First-principles data

Ga₂BP₃ in Imm2 by MACE-MPA-0+D3(BJ) (machine-learned potential) => formation energy per atom -0.23 eV per atom
TiNbWAl in P4mm by DFT (PBEsol) => Debye temperature derived from elastic moduli 381.8 K
K₂Mg₂AsP in P4mm, superlattice with 1/1 periodicity by rMGGAC (remark: doubtful) => m_h* (harmonic average over directions) 0.806 m_0
ZnGeSe2 in P3m1 by r2SCAN+rVV10 => volume per atom 23.2 Å^3/atom
Rb₃Cl₂Br in P3̄m1 by SevenNet-0+D3(BJ) (machine-learned potential) => volume per atom 37.6 Å^3/atom
Ca₂Rh₆GaSnGe₂ in P6̄m2 by hybrid DFT (HSE06) => volume per atom 17.8 Å^3/atom
CaNi₃ZnAl in P2/m by DFT (LDA) (remark: without LO-TO splitting) => maximum zone-center phonon frequency (no LO-TO splitting) 402 cm⁻¹
AgTlInAlF₆ in F4̄3m by rMS-RPBEl (remark: doubtful) => m_h* (harmonic average over directions) 6.936 m_0